DFT results

* amorphous SiO2 with 4.1 OH per nm², reaction [CH3O3S]* + HfCl4 → Cl* + [CH3O3S]HfCl3 at a full inhibitor layer of methanesulfonic acid (bound by MeSO3H + OH* → CH3SO3* + H2O; 3.4 per nm²), less one molecule per cell,, 1.45 nm² cell: optB88-vdW//r²SCAN+rVV10 (remark: not checked against measurements; an unconfirmed saddle; one patch of a glass that a learned potential made; the slab has a lower form) transition-state energy (relative to the separated reactants) -0.20 eV, activation barrier (from the adsorbed state) 0.96 eV